DFT results

crystal & symmetry & system & theory & remark & result \\
\hline
La2NiPtPd4B & I4mm & - & r2SCAN meta-GGA & - & density of states within about 0.4 eV of the Fermi level 0.365 states/eV per atom; energy of mixing from La2Pt2Pd4B and La2Ni2Pd4B in the I4/mmm structure 3.557 meV/atom \\
Rb$_{2}$NbCl$_{6}$ & Fm$\bar{3}$m & - & SOGGA & - & density of states within about 0.4 eV of the Fermi level 0.792 states/eV per atom \\
Au$_{8}$Al & I4/mmm & (101) surface plane, 3.6 Å film & HSE06 hybrid DFT & doubtful: it includes the strain energy of another functional's geometry & surface energy 1.0 J/m² \\
Ca$_{3}$LaTi$_{4}$O$_{12}$ & Pm & - & r2SCAN meta-GGA & - & lattice constant a 5.423 Å; lattice constant b 7.715 Å; lattice constant c 5.480 Å \\